Computed values

DFT-r2SCAN predicts that Rh2NiZr in P4/mmm, no. 123 has a unscreened plasma energy of free electrons of 5.03 eV, a least unscreened plasma energy over polarisations of 4.79 eV, a lowest plasmon of 9.91 eV, a sunlight absorbed by an opaque piece of 42 %, a daylight through a 10 nm film of 15 % and a width of hyperbolic range of 0.00 eV.
DFT-r2SCAN gives Ag5Pd5Ba2 in Pmmm, no. 47 a unscreened plasma energy of free electrons of 3.90 eV, a least unscreened plasma energy over polarisations of 3.35 eV, a lowest plasmon of 6.90 eV, a plasmonic quality −ε1/ε2 at 633 nm of 0.02, a sunlight absorbed by an opaque piece of 47 % and a daylight through a 10 nm film of 25 %.
DFT-r2SCAN gives Y3PdGa12 in P4/mmm a unscreened plasma energy of free electrons of 4.81 eV, a least unscreened plasma energy over polarisations of 3.73 eV, a lowest plasmon of 14.09 eV, a plasmonic quality −ε1/ε2 at 633 nm of 0.45, a sunlight absorbed by an opaque piece of 29 % and a daylight through a 10 nm film of 14 %.
DFT-r2SCAN predicts that AlCrHf2 in P4/mmm, no. 123 has a unscreened plasma energy of free electrons of 3.49 eV, a least unscreened plasma energy over polarisations of 2.93 eV, a lowest plasmon of 17.43 eV, a sunlight absorbed by an opaque piece of 47 %, a daylight through a 10 nm film of 16 % and a width of hyperbolic range of 0.00 eV.
DFT-r2SCAN gives AgMg5Y in Cmcm, no. 63 a unscreened plasma energy of free electrons of 3.81 eV, a least unscreened plasma energy over polarisations of 3.38 eV, a lowest plasmon of 11.00 eV, a plasmonic quality −ε1/ε2 at 633 nm of 0.86, a sunlight absorbed by an opaque piece of 26 % and a daylight through a 10 nm film of 24 %.
DFT-r2SCAN gives InPd7Te2 in I4/mmm, no. 139 a unscreened plasma energy of free electrons of 3.38 eV, a plasmonic quality −ε1/ε2 at 633 nm of 0.63, a sunlight absorbed by an opaque piece of 37 %, a daylight through a 10 nm film of 29 %, a width of hyperbolic range of 0.00 eV and a mean interband ε2 from 800 to 2500 nm of 48.
DFT-r2SCAN predicts that Al5Mn3 in I4/mmm, no. 139 has a unscreened plasma energy of free electrons of 3.60 eV, a least unscreened plasma energy over polarisations of 3.47 eV, a lowest plasmon of 17.42 eV, a sunlight absorbed by an opaque piece of 42 %, a daylight through a 10 nm film of 18 % and a width of hyperbolic range of 0.00 eV.
r²SCAN+rVV10 predicts that HgSb2 in Cmcm has a unscreened plasma energy of free electrons of 6.29 eV, a least unscreened plasma energy over polarisations of 3.50 eV, a lowest plasmon of 13.16 eV, a plasmonic quality −ε1/ε2 at 633 nm of 0.17, a sunlight absorbed by an opaque piece of 27 % and a daylight through a 10 nm film of 11 %.
DFT-r2SCAN gives Ru5CrSc2B2 in P4/mbm, no. 127 a unscreened plasma energy of free electrons of 3.44 eV, a least unscreened plasma energy over polarisations of 2.40 eV, a lowest plasmon of 21.76 eV, a sunlight absorbed by an opaque piece of 40 %, a daylight through a 10 nm film of 15 % and a width of hyperbolic range of 0.00 eV.
DFT-r2SCAN predicts that TiNbVIr in F-43m has a unscreened plasma energy of free electrons of 5.15 eV, a lowest plasmon of 13.48 eV, a plasmonic quality −ε1/ε2 at 633 nm of 0.05, a sunlight absorbed by an opaque piece of 32 %, a daylight through a 10 nm film of 12 % and a mean interband ε2 from 800 to 2500 nm of 70.
DFT-r2SCAN gives BiPd6Nb in P4/mmm, no. 123 a unscreened plasma energy of free electrons of 3.73 eV, a sunlight absorbed by an opaque piece of 38 %, a daylight through a 10 nm film of 15 %, a width of hyperbolic range of 0.00 eV and a mean interband ε2 from 800 to 2500 nm of 43.
DFT-r2SCAN predicts that Cu3Mg2Sc in P4/mmm, no. 123 has a unscreened plasma energy of free electrons of 6.00 eV, a least unscreened plasma energy over polarisations of 5.72 eV, a lowest plasmon of 12.72 eV, a plasmonic quality −ε1/ε2 at 633 nm of 1.0, a sunlight absorbed by an opaque piece of 27 % and a daylight through a 10 nm film of 36 %.
DFT-r2SCAN gives InPdTh in P-62m, no. 189 a unscreened plasma energy of free electrons of 2.85 eV, a least unscreened plasma energy over polarisations of 2.38 eV, a lowest plasmon of 13.30 eV, a plasmonic quality −ε1/ε2 at 633 nm of 0.02, a sunlight absorbed by an opaque piece of 42 % and a daylight through a 10 nm film of 21 %.
DFT-r2SCAN gives In7Cu5Sc in Imm2, no. 44 a unscreened plasma energy of free electrons of 4.75 eV, a least unscreened plasma energy over polarisations of 4.45 eV, a lowest plasmon of 12.18 eV, a plasmonic quality −ε1/ε2 at 633 nm of 0.29, a sunlight absorbed by an opaque piece of 31 % and a daylight through a 10 nm film of 10 %.
r²SCAN+rVV10 gives La2TeS in R-3m, no. 166 a unscreened plasma energy of free electrons of 2.19 eV, a least unscreened plasma energy over polarisations of 1.20 eV, a lowest plasmon of 11.09 eV, a plasmonic quality −ε1/ε2 at 633 nm of 0.40, a sunlight absorbed by an opaque piece of 51 % and a daylight through a 10 nm film of 74 %.
DFT-r2SCAN predicts that PtRuYSi2 in I-4m2, no. 119 has a unscreened plasma energy of free electrons of 4.34 eV, a least unscreened plasma energy over polarisations of 3.78 eV, a lowest plasmon of 17.69 eV, a sunlight absorbed by an opaque piece of 46 %, a daylight through a 10 nm film of 28 % and a width of hyperbolic range of 0.00 eV.
DFT-r2SCAN predicts that Rh7Mo in Fm-3m, no. 225 has a unscreened plasma energy of free electrons of 6.84 eV, a lowest plasmon of 9.38 eV, a plasmonic quality −ε1/ε2 at 633 nm of 0.75, a sunlight absorbed by an opaque piece of 20 %, a daylight through a 10 nm film of 8 % and a mean interband ε2 from 800 to 2500 nm of 105.
DFT-r2SCAN predicts that Zn6Au6Ca in P6/mmm, no. 191 has a unscreened plasma energy of free electrons of 5.29 eV, a least unscreened plasma energy over polarisations of 4.92 eV, a lowest plasmon of 10.86 eV, a plasmonic quality −ε1/ε2 at 633 nm of 1.1, a sunlight absorbed by an opaque piece of 23 % and a daylight through a 10 nm film of 24 %.
DFT-r2SCAN gives Fe2Ge in P-3m1, no. 164 a unscreened plasma energy of free electrons of 5.27 eV, a least unscreened plasma energy over polarisations of 4.58 eV, a lowest plasmon of 20.22 eV, a plasmonic quality −ε1/ε2 at 633 nm of 0.05, a sunlight absorbed by an opaque piece of 39 % and a daylight through a 10 nm film of 23 %.
DFT-r2SCAN gives PtIrCa4 in C2/c, no. 15 a unscreened plasma energy of free electrons of 2.68 eV, a least unscreened plasma energy over polarisations of 2.12 eV, a lowest plasmon of 9.10 eV, a plasmonic quality −ε1/ε2 at 633 nm of 0.19, a sunlight absorbed by an opaque piece of 47 % and a daylight through a 10 nm film of 39 %.
DFT-r2SCAN gives Ca2MgCu4Ga3 in P-4m2 a unscreened plasma energy of free electrons of 5.56 eV, a least unscreened plasma energy over polarisations of 4.34 eV, a lowest plasmon of 12.38 eV, a plasmonic quality −ε1/ε2 at 633 nm of 1.4, a sunlight absorbed by an opaque piece of 25 % and a daylight through a 10 nm film of 37 %.
DFT-r2SCAN predicts that ZnCaSr in I4mm, no. 107 has a unscreened plasma energy of free electrons of 3.96 eV, a lowest plasmon of 9.44 eV, a plasmonic quality −ε1/ε2 at 633 nm of 1.5, a sunlight absorbed by an opaque piece of 32 %, a daylight through a 10 nm film of 55 % and a width of hyperbolic range of 0.00 eV.
DFT-r2SCAN predicts that Li3CaZn8 in P3m1 has a unscreened plasma energy of free electrons of 4.33 eV, a least unscreened plasma energy over polarisations of 4.15 eV, a lowest plasmon of 11.85 eV, a plasmonic quality −ε1/ε2 at 633 nm of 0.77, a sunlight absorbed by an opaque piece of 26 % and a daylight through a 10 nm film of 21 %.
DFT-r2SCAN gives Sr3Rh4Si4 in Immm a unscreened plasma energy of free electrons of 3.29 eV, a least unscreened plasma energy over polarisations of 1.88 eV, a lowest plasmon of 14.51 eV, a plasmonic quality −ε1/ε2 at 633 nm of 0.15, a sunlight absorbed by an opaque piece of 43 % and a daylight through a 10 nm film of 33 %.